First-principles data

Crystal, Case, Method, Remark, Result
clean (110) facet of Mo, "reaction MoOCl4 → MoOCl3* + Cl* at a full inhibitor layer of butanethiol (bound by BuSH → C4H9S* + ½ H2; 5.9 per nm²), less one molecule per cell,, supercell area 1.54 nm², p_gas = 10 Pa", transition-state theory on optB88-vdW//r2SCAN+rVV10, "not checked against measurements; an unconfirmed saddle; the inhibitors move aside, over an unknown barrier; with estimated vibrations", base-10 logarithm of the reverse rate coefficient in s⁻¹ at 400 °C 12.2
bare TiSi2 (C54) (001), "butanal adsorbed, supercell area of 1.57 nm²", r2SCAN+rVV10, not checked against measurements; the adsorbed molecule has a nearly broken bond; the slab has a lower form, molecular adsorption energy (negative if bound) -2.45 eV
"aqueous conversion of [Co(H2NSO3)(H2O)5]⁺ (octahedral, quartet, ligand bound by 1 amide N) to [Co(H2NSO3)(H2O)4]⁺ (octahedral, quartet, ligand bound by 1 amide N and 1 sulfuryl O)", "balanced by liquid water; ligand, in any protonation state: sulfamate", r2SCAN-D4/SMD//B3LYP-D4 with no outer waters, not checked against measurements, change in standard Gibbs free energy at 25 °C 13.8 kJ mol⁻¹
SiF3CH3* → SiF2CH3* + F* step on ruthenium/silicon-terminated CsCl-type RuSi(110), -, harmonic transition-state theory on RPBE//rev-vdW-DF2, -, "log₁₀(k_−1/s⁻¹), reverse step, per site with θ = 1 for each reacting adsorbate, T = 300 °C 1.2; log10 γ at 300 °C, γ = reaction probability per gas-surface collision -18.4"